Computed values

Ta2AuAl (P4/mmm) by hybrid DFT (HSE06) => theoretical band gap 0.00 eV
β-SeO2 (#26), ε_biax = -0.8% in the (001) plane by PBE0 => theoretical band gap 6.00 eV
InNbZr2 (#123) by OFR2 => volume 20.8 Å³/atom
RuMo (#221) by hybrid DFT (HSE06) => theoretical band gap 0.00 eV; vs expt.: Mo0.5Ru0.5 (alloy): band gap 0 eV (a metal, no gap)